Computed values

PET-OMAD-S (machine-learned potential) predicts that Ti2BiNaO6 (R3) ((0001) in-plane biaxial strain of -2.4%) has a ΔE vs. the undeformed cell of 13.77 meV per atom and a mean in-plane stress σ∥ (positive = tensile) of -8.195 GPa. SevenNet-l3i5 (machine-learned potential) gives Pt2CoFe9 (C2/m) ((001) in-plane biaxial strain of +3%) a ΔE vs. the undeformed cell of 17.53 meV per atom and a mean in-plane stress σ∥ (positive = tensile) of 6.981 GPa. PET-OMat-S (machine-learned potential) predicts that Al2Pt2CoCrTi2 (Pmmm) (uniaxially strained by +1.5% along [100]) has a ΔE vs. the undeformed cell of 2.078 meV per atom and an applied uniaxial stress (σ > 0 for tension) of 3.134 GPa. r²SCAN gives SnZnAg2STe3 (Cm) ((001) in-plane biaxial strain of +2%) a ΔE vs. the undeformed cell of 3.273 meV per atom and a mean in-plane stress σ∥ (positive = tensile) of 0.882 GPa. GGA-PBEsol predicts that Cd4Se3Te (Cm) (biaxially strained by +2.4% in the (100) plane, cell otherwise fixed) has a ΔE vs. the undeformed cell of 10.11 meV per atom and a mean in-plane stress σ∥ (positive = tensile) of 2.378 GPa. r²SCAN predicts that LaAg5Se4 (C2/m) (-1.6% biaxial strain in the (100) plane) has a ΔE vs. the undeformed cell of 2.217 meV per atom and a mean in-plane stress σ∥ (positive = tensile) of -0.868 GPa. GGA-PBEsol predicts that SnMg2Se4 (Fd-3m) ((001) in-plane biaxial strain of -0.8%) has a ΔE vs. the undeformed cell of 0.565 meV per atom and a mean in-plane stress σ∥ (positive = tensile) of -0.445 GPa. LDA predicts that ZnMgS2 (P-4m2) ((001) in-plane biaxial strain of +1.5%) has a ΔE vs. the undeformed cell of 1.977 meV per atom and a mean in-plane stress σ∥ (positive = tensile) of 1.065 GPa. MACE-MPA-0 (machine-learned potential) predicts that Sn2PbS3 (P-3m1) (uniaxially strained by -1.5% along [1-100]) has a ΔE vs. the undeformed cell of 0.765 meV per atom and an applied uniaxial stress (σ > 0 for tension) of -0.625 GPa. GGA-PBEsol gives Ga3PdNi2Mg3 (P-6) (uniaxially strained by +2% along [11-20]) (remark: doubtful) a ΔE vs. the undeformed cell of 2.061 meV per atom. LDA predicts that Co7W (Fm-3m) ((001) in-plane biaxial strain of +1%) has a ΔE vs. the undeformed cell of 1.726 meV per atom and a mean in-plane stress σ∥ (positive = tensile) of 2.837 GPa. PET-OMat-S (machine-learned potential) gives Au3Mg4 (I4/mmm) (+3.6% biaxial strain in the (110) plane, other dimensions held) a ΔE vs. the undeformed cell of 21.01 meV per atom and a mean in-plane stress σ∥ (positive = tensile) of 4.463 GPa. GGA-PBEsol gives GaMg (C2/m) (uniaxially strained by +1.6% along [001]) (remark: doubtful) a ΔE vs. the undeformed cell of 1.057 meV per atom. LDA gives PtCo3Fe3Mn (P4mm) (biaxially strained by -3% in the (001) plane, cell otherwise fixed) (remark: not the ground state; doubtful) a ΔE vs. the undeformed cell of 38.96 meV per atom and a mean in-plane stress σ∥ (positive = tensile) of -21.23 GPa. PET-OMAD-S (machine-learned potential) predicts that Ni2Ca5Sr3S12 (R32) ((11-20) in-plane biaxial strain of -0.8%) has a ΔE vs. the undeformed cell of 0.778 meV per atom and a mean in-plane stress σ∥ (positive = tensile) of -0.758 GPa. PET-OMat-S (machine-learned potential) predicts that Ni5Cu2Au2 (Immm) (-2% biaxial strain in the (001) plane) has a ΔE vs. the undeformed cell of 8.203 meV per atom and a mean in-plane stress σ∥ (positive = tensile) of -5.174 GPa.